First-principles data

According to ωB97M-V//r2SCAN+rVV10, the etch step (*O)3Si(OH) + HCl(g) → (*O)2SiCl(OH) + *OH (HCl breaking the Si-O back bond) on SiO2(101) (α-cristobalite) with a surface hydroxyl density of 4.9 nm⁻² in the form of single silanols (1.63 nm² supercell) (remark: not checked against measurements) has a reactant adsorption energy before reaction (negative means binding) of -0.33 eV, a ΔE from the separated reactants to the product of 0.86 eV and a best-site reaction energy, ΔEr, with the separated reactants as the zero of energy of 0.04 eV.